DFT results

With r2SCAN, we obtain for CsYHgBr₆ (P312) (P = 2 GPa) an average volume per atom of 35.7 A^3/atom.